compound; space group; case; functional; remark; result
baddeleyite-type HfO2; -; complex of an O vacancy and a Sn substitutional on Hf, charge -1, spin 1/2, on the O site with 3 Hf at a mean 2.08 Å, about C1 symmetry, nucleus: O with 2 Hf at 2.00 to 2.09 Å and 1 Sn at 2.12 Å, 2.12 Å from the atom with the most spin; DD-PBE0 on HSE06 geometries; -; "¹⁷O hyperfine coupling (Axx + Ayy + Azz)/3 -35.5 MHz; ¹⁷O anisotropic HFCC A_aniso (A∥ = A_iso + 2A_aniso) -5.26 MHz; quadrupolar coupling constant χ of oxygen-17 -2.09 MHz; Voronoi spin population of the atom 0.039 electrons"
corundum (Al2O3); -; complex of an O vacancy and a Ge substitutional on Al, charge 0, spin 1/2, about C1 symmetry, nucleus: O with 4 Al at 1.85 to 1.97 Å, 3.91 Å from the atom with the most spin; HSE06 hybrid DFT; -; "¹⁷O hyperfine coupling (Axx + Ayy + Azz)/3 -51.6 MHz; ¹⁷O anisotropic HFCC A_aniso (A∥ = A_iso + 2A_aniso) -5.26 MHz; quadrupolar coupling constant χ of oxygen-17 2.61 MHz; asymmetry parameter of the electric-field-gradient (EFG) tensor 0.58; Voronoi spin population of the atom 0.039 electrons; s-orbital spin population in the atom's PAW sphere 0.006 electrons"
α-quartz SiO2; P3_221; complex of a P substitutional on Si and a P substitutional on Si, charge +1, spin 1/2, about C1 symmetry, nucleus: O with 1 P at 1.55 Å and 1 Si at 1.67 Å, 4.24 Å from the atom with the most spin; PBEsol on HSE06 geometries; this charge is never the stable one; "¹⁷O hyperfine coupling (Axx + Ayy + Azz)/3 -6.98 MHz; ¹⁷O anisotropic HFCC A_aniso (A∥ = A_iso + 2A_aniso) -3.44 MHz; quadrupolar coupling constant χ of oxygen-17 -6.57 MHz; Voronoi spin population of the atom 0.019 electrons"